| Formula | Theory | Remark | Thermodynamic threshold (T = 0 K) [eV] |
|---|---|---|---|
| gas-phase dissociative electron attachment e⁻ + PH2Me → PHMe⁻ + H | B2GP-PLYP-D3(BJ)//ωB97X-D3(BJ) | not checked against measurements | 2.57 |